Simulation summary

CCC* dissociation into C2* and C* on Ir(211) by harmonic transition-state theory on optB88-vdW//rev-vdW-DF2 (remark: the same calculation in rev-vdW-DF2 missed its lab check on barriers; the barrier may be too low, as DFT didn't follow the whole path) → log10 kf(200 °C) in s⁻¹ -1.4, log10 kf(300 °C) in s⁻¹ 1.1, log10 kf(400 °C) in s⁻¹ 2.9, log10(k_rev/s⁻¹) at 300 °C, per site at unit coverages -4.9